{"compound": "aqueous cleavage of the Hf-O bond of Hf(OH)3-OZr(OH)3 (a cluster model of doped or mixed HfO2) by HCl", "system": "extra explicit H2O: 3, etchant: 1 mol/L, preassociated, pathway: metal binds incoming ligand first", "method": "PBE0-D3(BJ)/SMD//B3LYP-D4", "remark": "this method missed its lab check; the metal has fewer neighbors than in many solids, so may react far more easily than its film; the metal may hold too few waters; ωB97M-V's barriers on metals are below measured ones; forms with a further bridge, which can be much lower, were left out", "ΔG‡(25 °C, largest rise from reactants or any earlier minimum) [kJ mol⁻¹]": 62.7, "base-10 logarithm of the per-bond Eyring rate in s⁻¹ at 25 °C and a pre-associated etchant concentration of 1 mol L⁻¹": 1.8}
{"compound": "a-InGaZnO (In:Ga:Zn = 2:1:1)", "system": "O atom (bonded to 2 In, 1 Ga and 1 Zn; 3.43 Å from the defect) at an O vacancy holding one H (charge +1; as H on metal; the missing O was bonded to 1 In, 1 Ga and 1 Zn; nearest metals Ga at 1.7 Å, Zn at 2.1 Å, In at 2.1 Å, In at 3.6 Å and In at 3.8 Å)", "method": "r²SCAN", "remark": "such values missed their lab check; a learned potential made the glass", "NQCC C_Q for ¹⁷O [MHz]": 1.54, "η (EFG)": 0.48}
{"compound": "reaction SiF3(SiH3) + H2O → SiF3(OH) + SiH4 in aqueous solution", "system": "1 M in pure H2O, no dissociation, no explicit solvent waters", "method": "LC-ωPBE-D3(BJ)/SMD//B3LYP-D4", "remark": "checked against only a few measurements", "G(products) − G(reactants) at 25 °C [kJ mol⁻¹]": -106.5}
{"compound": "hydroxylated monoclinic ZrO2(-111), with 4.5 bridging OH per nm²", "system": "O atom (in C6H17N2OZr; bonded to H and Zr, and to Zr of the surface) of the adsorbed product of the step O-Zr(NEtMe)3* + H2O → O-Zr(NEtMe)2(OH)* + HNEtMe (earlier: Zr(NEtMe)4 binds at O-H and loses NEtMe as HNEtMe), coverage 0.75 per nm²", "method": "r2SCAN+rVV10", "remark": "the product may have lower forms", "bonded O–H distance [Å]": 0.96, "bonded O–Zr distance [Å]": 2.09, "r(O_ads–Zr_surf) [Å]": 2.25, "height above the topmost non-hydrogen atom of the adsorbate-free surface [Å]": 0.7}
{"compound": "conversion of adsorbed C2H2 to 2 CH adsorbates on the (210) surface of TiSi (Si-terminated, axis order b < c < a)", "method": "rev-vdW-DF2", "remark": "not checked against measurements", "reaction energy with each species adsorbed separately [eV]": 0.45}
{"compound": "a-InGaZnO (In:Ga:Zn = 5:1:6)", "system": "H atom (of a hydroxyl; nearest O at 0.978 and 1.64 Å; its O has Zn at 2.09 Å (which has 5 O), In at 2.13 Å (6 O)) at interstitial H (charge -1; as a hydroxyl; nearest metals In at 2.5 Å, In at 2.6 Å, Zn at 2.6 Å, Zn at 2.7 Å and In at 2.9 Å)", "method": "HSE06 on r2SCAN geometries", "remark": "such values missed their lab check, which had only other elements; a learned potential made the glass; it may ionize in a larger cell; metals trap two of the electrons, and in HSE06 such forms are almost never as stable as charge +1; includes a lasting rearrangement of the glass", "²H QCC (C_Q) [MHz]": 0.242, "η (EFG)": 0.10}
{"compound": "atomistic model 2 of SiO2 on the basal planes of 4H-SiC", "system": "model's 3 O atoms bonded to one C and one Si in the amorphous SiO2 in a stack", "method": "PBEsol on HSE06 geometries", "remark": "atoms' shifts narrowly missed their lab check; one small model of the interface", "mean initial-state ΔBE(O 1s) relative to the a-SiO2 interior average [eV]": 0.60, "minimum initial-state O 1s core-level shift relative to the mean line inside the amorphous SiO2 [eV]": 0.53, "highest initial-state O 1s binding energy shift with respect to the average inside the a-SiO2 [eV]": 0.65}
{"compound": "OH-terminated amorphous Al2O3 (7.2 OH nm⁻²)", "system": "reaction MoCl5 → MoCl4* + Cl* at a full inhibitor layer of butylsilane (bound by SiH3(nBu) + H* → SiC4H11* + H2; 2.7 per nm²), 10 Pa gas pressure, 1.11 nm² cell", "method": "transition-state theory on rev-vdW-DF2//r2SCAN+rVV10", "remark": "not checked against measurements; an unconfirmed saddle; one patch of a glass that a learned potential made; the product can fall back, so it assumes a further step that takes 1 s; the slab has a lower form; with estimated vibrations", "log10 of the net turnover frequency in s⁻¹ at 250 °C, neglecting competing reactions": -9.2, "log10 of the net turnover frequency in s⁻¹ at 400 °C, neglecting competing reactions": -10.3, "log10 of the net turnover frequency in s⁻¹ at 550 °C, neglecting competing reactions": -10.9}